Computed values

B1WC run on Cs2Al2P2S (space group C2/m) finished: theoretical minimum direct energy gap = 2.923 eV
AM05 run on ordered LaAuSb0.5P0.5 (space group P3m1) finished: atomic volume = 23.9 Å^3/atom
PBEsol run on LiAgZnSiSe3Te (space group P1) finished: electron band mass = 0.16 m0
BEEF-vdW run on ordered Cd0.2Hg0.6Zn0.2S (space group R3m) finished: lowest q = 0 optical phonon frequency ν_opt (minus sign if imaginary) = 16.79 cm^-1